First-principles data

DFT-PBE run on rutile VO2 [P42/mnm], (001) surface, 5.7 Å film finished: electron work function = 4.87 eV [experimental value: VO2 (P21/c): work function 4.81 eV]